Computed values

formula & space group & system & functional & calculated minimum direct band gap [eV] \\
\hline
trigonal GaInScN3 & P3m1 & at 3 GPa & MVS & 2.706 \\
rhombohedral Sr2STe & R-3m & on the lattice of Ca2STe & HSE06 & 2.726 \\
orthorhombic Zn2BeS3 & Imm2 & - & PBEsol & 2.875 \\
monoclinic Ag2CO3 & P2_1/m & - & HISS & 3.643 \\
trigonal In3Al3P4As2 & P3m1 & - & SCAN & 1.240 \\
tetragonal SnGeO2 & P4/nmm & - & HISS & 2.967 \\
NaHgPS4 & I-4 & - & r2SCAN & 2.861 \\
tetragonal Ga2S2Te & I4_1md & +0.75% biaxial strain in the (110) plane & r2SCAN50 & 5.522 \\